Q: What does PBEsol+DMFT give for the (0001) surface of Co (space group P6/mmm) (8.0 Å film)?
A: The maximum long-time d-shell magnetic moment in the paramagnetic phase is 1.504 μB, the maximum instantaneous local moment of a d shell is 1.847 μB and the QP mass enhancement is 2.760.

Task: estimate the PBEsol+DMFT result for Ta₂Mo₃ (space group R3̄m, #166).
Answer: maximum long-time d-shell magnetic moment in the paramagnetic phase 0.091 μB and maximum instantaneous local moment of a d shell 1.740 μB

Task: estimate the PBEsol+DMFT result for Mn3Cr2Fe3Co3Si5 (space group R3m).
Answer: maximum long-time d-shell magnetic moment in the paramagnetic phase 2.671 μB and maximum instantaneous local moment of a d shell 3.024 μB

Q: What does PBEsol+DMFT give for an aluminum dopant on a nickel site (site 1 of 2) in alpha-NiMoO₄ (on 1 of 4 sublattice sites)?
A: The maximum long-time d-shell magnetic moment in the paramagnetic phase is 1.837 μB and the maximum instantaneous local moment of a d shell is 1.894 μB.

Task: estimate the PBEsol+DMFT result for Ta₃NbP₈ (space group P1, #1).
Answer: maximum long-time d-shell magnetic moment in the paramagnetic phase 0.000 μB, maximum instantaneous local moment of a d shell 1.694 μB and QP mass enhancement 1.012

Q: What does PBEsol+DMFT give for a palladium dopant on a copper site in AgCu₂PS₄ (space group Pmn2₁, #31) (with 6.25% palladium)?
A: The maximum long-time d-shell magnetic moment in the paramagnetic phase is 0.033 μB and the maximum instantaneous local moment of a d shell is 0.451 μB.

Q: What does PBEsol+DMFT give for Rb₂VCl₄Br₂ (space group I4/mmm, #139)?
A: The maximum long-time d-shell magnetic moment in the paramagnetic phase is 1.084 μB and the maximum instantaneous local moment of a d shell is 1.691 μB.

Q: What does PBEsol+DMFT give for a neutral sulfur-on-tantalum antisite defect (site 1 of 2) in Ta₂MoVS₈ (space group Pmm2, #25) (supercell of 24 atoms)?
A: The maximum long-time d-shell magnetic moment in the paramagnetic phase is 0.831 μB and the maximum instantaneous local moment of a d shell is 1.927 μB.

Task: estimate the PBEsol+DMFT result for FeRhNi₂ (space group P4/mmm, #123).
Answer: maximum long-time d-shell magnetic moment in the paramagnetic phase 2.566 μB and maximum instantaneous local moment of a d shell 2.801 μB

Q: What does PBEsol+DMFT give for the (0001) Fe₆Ga surface (space group R3̄m, #166) (11.4 Å thin film)?
A: The maximum long-time d-shell magnetic moment in the paramagnetic phase is 2.726 μB and the maximum instantaneous local moment of a d shell is 2.867 μB.

Task: estimate the PBEsol+DMFT result for a boron dopant on a nitrogen site in MnN (space group I4/mmm, #139) (on 1 of 16 sublattice sites).
Answer: maximum long-time d-shell magnetic moment in the paramagnetic phase 3.317 μB and maximum instantaneous local moment of a d shell 3.562 μB

Task: estimate the PBEsol+DMFT result for the (1 1 0) CoNi₂Cu₂Al₅ surface (space group P4mm, #99) (4.1 Å thin film).
Answer: maximum long-time d-shell magnetic moment in the paramagnetic phase 0.536 μB, maximum instantaneous local moment of a d shell 1.441 μB and QP mass enhancement 1.458

Task: estimate the PBEsol+DMFT result for the (0 0 1) K₂NiCl₄ surface (space group I4/mmm, #139) (15.0 Å thin film).
Answer: maximum long-time d-shell magnetic moment in the paramagnetic phase 1.880 μB and maximum instantaneous local moment of a d shell 1.911 μB

Q: What does PBEsol+DMFT give for a magnesium dopant on a manganese site in MoMnInC (space group P3̄m1, #164) (on 1 of 8 sublattice sites)?
A: The maximum long-time d-shell magnetic moment in the paramagnetic phase is 2.123 μB and the maximum instantaneous local moment of a d shell is 2.706 μB.

Q: What does PBEsol+DMFT give for a neutral magnesium-on-manganese antisite defect in Mg₃MnN₃ (space group P3, #143) (supercell of 42 atoms)?
A: The maximum long-time d-shell magnetic moment in the paramagnetic phase is 2.179 μB and the maximum instantaneous local moment of a d shell is 2.603 μB.

Q: What does PBEsol+DMFT give for a palladium dopant on a nickel site (site 2 of 2) in CoPt₄Ni₂Cu (space group P4mm, #99) (with 25% palladium)?
A: The maximum long-time d-shell magnetic moment in the paramagnetic phase is 1.391 μB and the maximum instantaneous local moment of a d shell is 1.846 μB.